DFT results

transition-state theory on rev-vdW-DF2//r2SCAN+rVV10 (no better than guessing on published processes) predicts that the initial uptake of HfCl4 with no inhibitor on bare Cu(111) vs. GaN(0001) with every outermost Ga atom capped, OH:H$_{2}$O = 3:1 (under 10 Pa of precursor) (remark: this method missed its lab check on sticking probabilities; first steps on ideal surfaces, not a film's selectivity; the limits are for a further step that takes 1 s or no time; the slab has a lower form; this approach missed its lab check on selectivity; uptake on GaN may be too high) has a lower bound on the orders of magnitude by which uptake is faster on Cu(111) than on GaN at 150 °C of -8.8, a lower bound on the orders of magnitude by which uptake is faster on Cu(111) than on GaN at 250 °C of -10.2, a lower bound on the orders of magnitude by which uptake is faster on Cu(111) than on GaN at 350 °C of -11.1, an upper limit of the common logarithm of the uptake rate on Cu(111) divided by that on GaN, 150 °C of 0.0, an upper limit of the common logarithm of the uptake rate on Cu(111) divided by that on GaN, 250 °C of 0.0 and an upper limit of the common logarithm of the uptake rate on Cu(111) divided by that on GaN, 350 °C of -0.1.